DFT results

BiCsSTe [R3m, #160], (11-20) surface plane, 10.9 Å film; sX-LDA (remark: doubtful: it includes the strain energy of another functional's geometry); surface energy 0.38 J/m²
N3WY [C2/m, #12], (010) surface plane, 5.3 Å film; SevenNet-0 (machine-learned potential); surface energy 1.02 J/m²
CuS3SrY [P2_1/m, #11], (010) surface plane, 7.7 Å film; hybrid DFT (HSE06); surface energy 0.79 J/m²
La5Sn2Ge [Pbam], (010) surface, 19.0 Å film; mBEEF (remark: doubtful: it includes the strain energy of another functional's geometry); surface energy 0.81 J/m²
Al3Cu2NiZr3 [P-62m, #189], (10-10) surface plane, 16.9 Å film; EAM (force field); surface energy 1.85 J/m²
Al5As4N [Cm, #8], (010) surface plane, 3.8 Å film; vdW-DF3-opt2 (remark: doubtful: it includes the strain energy of another functional's geometry); surface energy 0.67 J/m²
CrRu2 [C2/m, #12], (001) surface plane, 6.0 Å film; DFT (r2SCAN) (remark: doubtful: it includes the strain energy of another functional's geometry); surface energy 2.67 J/m²
Co4Sb2Sc [P4_2/mnm, #136], (100) surface plane, 3.6 Å film; DFT (r2SCAN); surface energy 1.19 J/m²